Q: What does HSE06 give for orthorhombic ScGa₂AlN₄ (scandium gallium aluminum nitride) (Amm2, No. 38) (-0.75% [100] uniaxial strain)?
A: The theoretical band gap is 3.7 eV.

Task: estimate the r2SCAN+SOC result for trigonal TlMgScCl₆ (thallium magnesium scandium chloride) (P312, No. 149).
Answer: direction-averaged hole mass mh (harmonic mean) 0.760 m₀

Task: estimate the PET-OMAD-S (machine-learned potential) result for delafossite AgAlO₂ (R3̄m, No. 166) (pressure: 6 GPa).
Answer: bulk elastic modulus 194 GPa

Task: estimate the SOGGA result for rhombohedral Zr₂N (zirconium nitride) (R3̄m, No. 166).
Answer: (ρλ)_ab 11.05 10⁻¹⁶ Ω m² and c-axis resistivity–mean free path product 9.211 10⁻¹⁶ Ω m²